[HSE06 (relaxed in HSE06)] O at an interstitial site in amorphous In-Ga-Zn oxide (In:Ga:Zn = 3:2:1 at. ratio), at a site where it rests at charge 0 as a peroxide ion, with O bonded to Ga at 1.89 Å, Ga at 2.06 Å, and O bonded to Ga at 2.08 Å, In at 2.15 Å, In at 2.34 Å (remark: a learned potential made the glass; not checked against measurements, and a related check on crystals missed; one site in one model): effective Hubbard correlation energy U of the defect = -0.81 eV
[TASK] Al vacancy in the interfacial region of pseudomorphic Al0.5Ga0.5N on GaN(0001), 3.5 Å into the Al0.5Ga0.5N from interface 2, the N face, (000-1), of GaN against Al0.5Ga0.5N, at a site bonded to 4 N (remark: one site in one model; the defect moves or rebonds away from this site; not converged with the cell's size; a broken-symmetry spin state; the same calculation in HSE06 missed its lab check): defect effective U parameter centered on charge state +2 = -0.76 eV
[hybrid DFT (HSE06)] Ga replacing Si near the interface of Si3N4 on the polar GaN surfaces, 1.7 Å into the amorphous Si3N4 from interface 1, the Ga face, (0001), of GaN against Si3N4, at a site bonded to 4 N (remark: one site in one model; involves a charge at which the stack's own anions bond to each other; this method missed its lab check): defect effective U parameter centered on charge state 0 = 0.43 eV
[hybrid DFT (HSE06)] interstitial H near the interface of pseudomorphic In0.5Ga0.5As on InP(001), 3.1 Å into the In0.5Ga0.5As from interface 1, bonded to 1 As at charge +1, bonded to 1 Ga at charge -1 (remark: one site in one model; its depth differs with its charge; this method missed its lab check): defect effective U parameter centered on charge state 0 = -0.63 eV
[hybrid DFT (HSE06)] N on O's site near the interface of Al2O3 on GaN(0001), 2.7 Å into the amorphous Al2O3 from interface 1, the Ga face, (0001), of GaN against Al2O3, at a site bonded to 3 Al (remark: one site in one model; includes a wider rearrangement of the stack; not converged with the cell's size; this method missed its lab check): defect effective U parameter centered on charge state 0 = 1.21 eV
[HSE06+D3(BJ)] interstitial H near the interface of amorphous SiO2 on monolayer MoS2, 0.4 Å into the monolayer MoS2 from interface 1, bonded to 1 O at charge +1, bonded to 1 S at charge -1 (remark: one site in one model; includes a wider rearrangement of the stack; its depth differs with its charge; this method missed its lab check): defect effective U parameter centered on charge state 0 = 0.13 eV
[TASK] H interstitial near where SiO2 meets the (1-100) face of GaN, 1.3 Å into the GaN from interface 2, bonded to 1 N at charge +1, bonded to 3 Ga at charge -1 (remark: one site in one model; the H stays a proton, with its electrons on the stack's own atoms; its depth differs with its charge; the same calculation in HSE06 missed its lab check): defect effective U parameter centered on charge state 0 = -0.25 eV
[DFT (r2SCAN)] missing Ge atom close to the GeO2/Ge(001) heterointerface, 7.9 Å into the Ge from interface 1, at a site bonded to 4 Ge (remark: one site in one model; a nearby site is lower; a lower state of another sort isn't counted; not converged with the cell's size; the same calculation in HSE06 missed its lab check): defect effective U parameter centered on charge state -3 = 0.24 eV
[hybrid DFT (HSE06)] O interstitial in an amorphous In-Ga mixed oxide (In:Ga = 1:1 by moles of metal), at a site where it rests at charge 0 as a peroxide ion, with O bonded to Ga at 1.89 Å, In at 2.21 Å, and O bonded to In at 2.15 Å, Ga at 2.27 Å, In at 2.37 Å (remark: a learned potential made the glass; not checked against measurements, and a related check on crystals missed; a single hole may be bound too weakly; one site in one model): effective Hubbard correlation energy U of the defect = -0.11 eV
[TASK] gallium vacancy in the vicinity of the interface between a pseudomorphic Al0.25Ga0.75N layer and GaN(0001), 3.6 Å into the GaN from interface 1, the Ga face, (0001), of GaN against Al0.25Ga0.75N, at a site bonded to 4 N (remark: one site in one model; a broken-symmetry spin state; the same calculation in HSE06 missed its lab check): defect effective U parameter centered on charge state 0 = 0.81 eV
[hybrid DFT (HSE06)] Si vacancy near the SiO2/4H-SiC(11-20) interface, 5.3 Å into the 4H-SiC from interface 1, at a site bonded to 4 C (remark: one site in one model; the defect moves or rebonds away from this site; this method missed its lab check): defect effective U parameter centered on charge state +1 = 0.76 eV, defect effective U parameter centered on charge state 0 = -0.07 eV, defect effective U parameter centered on charge state -1 = 0.43 eV
[DFT (r2SCAN)] N on O's site near the interface of Al2O3 on Al0.25Ga0.75N(0001), 2.9 Å into the amorphous Al2O3 from interface 2, the N face, (000-1), of Al0.25Ga0.75N against Al2O3, at a site bonded to 3 Al (remark: one site in one model; not converged with the cell's size; its depth differs with its charge; the same calculation in HSE06 missed its lab check): defect effective U parameter centered on charge state +1 = -1.49 eV
[DFT (r2SCAN)] oxygen vacancy close to the interface between amorphous SiO2 and (-201) β-Ga2O3, 4.2 Å into the amorphous SiO2 from interface 2, at a site bonded to 2 Si (remark: one site in one model; the same calculation in HSE06 missed its lab check): defect effective U parameter centered on charge state +1 = 0.37 eV
[DFT (r2SCAN)] In vacancy close to the interface between HfO2 and the In-terminated InAs(001) surface, 1.0 Å into the InAs from interface 2, the lower cation-terminated (001) face of InAs against HfO2, at a site bonded to 2 As + 2 O (remark: one site in one model; the defect moves or rebonds away from this site; includes a wider rearrangement of the stack; the same calculation in HSE06 missed its lab check): defect effective U parameter centered on charge state -1 = 1.06 eV, defect effective U parameter centered on charge state -2 = -1.11 eV
[DFT (r2SCAN)] interstitial nitrogen close to the interface of SiO2 with the (001) face of silicon (model 2), 1.3 Å into the Si from interface 1, bonded to 3 Si at charge +1, bonded to 3 Si at charge -1 (remark: one site in one model; includes a wider rearrangement of the stack; the defect moves or rebonds away from this site; the same calculation in HSE06 missed its lab check): defect effective U parameter centered on charge state 0 = 0.01 eV
[TASK] interstitial H near the Ge(001)/HfO2 interface, 3.9 Å into the Ge from interface 1, the upper (001) face of Ge against HfO2, bonded to 1 Ge at charge +1, bonded to 1 Ge at charge -1 (remark: one site in one model; includes a wider rearrangement of the stack; not converged with the cell's size; its depth differs with its charge; the same calculation in HSE06 missed its lab check): defect effective U parameter centered on charge state 0 = -1.72 eV
[HISS] an interstitial O2 molecule in amorphous In-Ga oxide (In:Ga = 1:5), at a site beside a void where it rests at charge 0 as a triplet O2 molecule, with O bonded to no metal, and O bonded to no metal (remark: a learned potential made the glass; not checked against measurements, and a related check on crystals missed; one site in one model): effective Hubbard correlation energy U of the defect = 0.77 eV
[HISS] a Ga vacancy near the interface of HfO2 on GaN(0001), 6.1 Å into the GaN from interface 1, the Ga face, (0001), of GaN against HfO2, at a site bonded to 4 N (remark: one site in one model; a broken-symmetry spin state; the same calculation in HSE06 missed its lab check): defect effective U parameter centered on charge state 0 = 0.53 eV
[hybrid DFT (HSE06)] near-interfacial oxygen vacancy in the Al2O3/Ge(001) system, 0.6 Å into the amorphous Al2O3 from interface 2, the lower (001) face of Ge against Al2O3, at a site bonded to 1 Al + 2 Ge (remark: one site in one model; includes a wider rearrangement of the stack; not converged with the cell's size; this method missed its lab check): defect effective U parameter centered on charge state -1 = -1.32 eV
[hybrid DFT (HSE06)] interstitial Si near the interface of Si4O5N2 on Si(001), 1.6 Å into the Si from interface 1, bonded to 5 Si at charge +2, bonded to 4 Si at charge -1 (remark: one site in one model; the defect moves or rebonds away from this site; this method missed its lab check): defect effective U parameter centered on charge state 0 = 1.09 eV
[hybrid DFT (HSE06)] V_Ge center in the near-interface region of SiO2-on-Si0.75Ge0.25(001) with Si0.75Ge0.25 strained in plane to Si, 2.1 Å into the Si0.75Ge0.25 from interface 1, at a site bonded to 1 Ge + 3 Si (remark: one site in one model; the defect moves or rebonds away from this site; includes a wider rearrangement of the stack; its rebonding leaves an atom further out short of a bond; this method missed its lab check): defect effective U parameter centered on charge state 0 = 0.65 eV, defect effective U parameter centered on charge state -1 = 0.67 eV
[hybrid DFT (HSE06)] N_O near the a-Al2O3/a-In3GaZn2O8 interface, 0.1 Å into the amorphous In3GaZn2O8 from interface 1, at a site bonded to 1 Al + 1 Ga + 1 In (remark: one site in one model; includes a wider rearrangement of the stack; not converged with the cell's size; an unsure charge correction; its depth differs with its charge; this method missed its lab check): defect effective U parameter centered on charge state +4 = 0.80 eV, defect effective U parameter centered on charge state +3 = 0.69 eV, defect effective U parameter centered on charge state +2 = -0.15 eV
[HISS] self-trapped holes (a peroxide at charge +2) in amorphous In-Ga-Zn oxide (In:Ga:Zn = 2:3:1), on atoms within a few Å of an O site at the top of the valence band, originally bonded to Ga at 1.90 Å, Zn at 1.96 Å, In at 2.09 Å (remark: a learned potential made the glass; not checked against measurements, and a related check on crystals missed; a single hole may be bound too weakly; one site in one model): effective Hubbard correlation energy U of the defect = -0.92 eV
[HISS] interstitial H near the interface of amorphous Al2O3 on ZnO(11-20), 0.8 Å into the ZnO from interface 1, bonded to 1 O at charge +1, bonded to 2 Zn at charge -1 (remark: one site in one model; not converged with the cell's size; its depth differs with its charge; the same calculation in HSE06 missed its lab check): defect effective U parameter centered on charge state 0 = -4.00 eV
[TASK] Al on Si's site near the interface of SiO2 on the polar faces of Al0.25Ga0.75N, 5.9 Å into the amorphous SiO2 from interface 1, the metal face, (0001), of Al0.25Ga0.75N against SiO2, at a site bonded to 4 O (remark: one site in one model; involves a charge at which the stack's own anions bond to each other; the same calculation in HSE06 missed its lab check): defect effective U parameter centered on charge state 0 = 1.01 eV
[hybrid DFT (HSE06)] Mo_Al near the a-Al2O3/a-InGa3Zn2O8 interface, 0.0 Å into the amorphous InGa3Zn2O8 from interface 1, at a site bonded to 5 O (remark: one site in one model): defect effective U parameter centered on charge state +2 = 1.18 eV
[hybrid DFT (HSE06)] a Si vacancy near the interface of ZrO2/SiO2 on Si(001), 7.2 Å into the Si from interface 1, the upper (001) face of Si against SiO2, at a site bonded to 4 Si (remark: one site in one model; a nearby site is lower; a lower state of another sort isn't counted; this method missed its lab check): defect effective U parameter centered on charge state +1 = 0.36 eV
[HISS] Ga vacancy near the interface of Al2O3 on In0.5Ga0.5As(001) with As surface termination, 2.4 Å into the In0.5Ga0.5As from interface 1, the upper As-terminated (001) face of In0.5Ga0.5As against Al2O3, at a site bonded to 4 As (remark: one site in one model; the defect moves or rebonds away from this site; includes a wider rearrangement of the stack; not converged with the cell's size; a lower state of another sort isn't counted; the same calculation in HSE06 missed its lab check): defect effective U parameter centered on charge state 0 = -1.25 eV
[hybrid DFT (HSE06)] O vacancy near the interface of monoclinic ZrO2(001) on amorphous SiO2, 0.8 Å into the monoclinic ZrO2 from interface 2, at a site bonded to 2 Zr (remark: one site in one model; a lower electronic state wasn't relaxed; this method missed its lab check): defect effective U parameter centered on charge state -1 = 0.52 eV
[DFT (r2SCAN)] Si vacancy near the interface of coherently strained Si0.5Ge0.5 on a Si(001) substrate, 7.5 Å into the Si from interface 1, at a site bonded to 4 Si (remark: one site in one model; the same calculation in HSE06 missed its lab check): defect effective U parameter centered on charge state +1 = 0.06 eV, defect effective U parameter centered on charge state 0 = 0.43 eV, defect effective U parameter centered on charge state -1 = 0.12 eV
[hybrid DFT (HSE06)] interstitial H near the interface of pseudomorphic Al0.25Ga0.75As on GaAs(001), 0.1 Å into the GaAs from interface 1, bonded to 1 As + 1 Ga at charge +1, bonded to 1 Ga at charge -1 (remark: one site in one model; this method missed its lab check): defect effective U parameter centered on charge state 0 = -0.84 eV
[HISS] S substituting for O near the interface of amorphous HfO2 on single-layer MoS2, 1.4 Å into the amorphous HfO2 from interface 2, at a site bonded to 3 Hf (remark: one site in one model; a nearby site is lower; a lower state of another sort isn't counted; includes a wider rearrangement of the stack; not converged with the cell's size; an unsure charge correction; its depth differs with its charge; the same calculation in HSE06 missed its lab check): defect effective U parameter centered on charge state +4 = 1.18 eV